Computed values

Within MACE-MPA-0 (machine-learned potential), trigonal HfTi<sub>3</sub>Nb<sub>2</sub>N<sub>6</sub> [No. 156] is found to have an elastic tensor component C<sub>44</sub> of 170.1 GPa.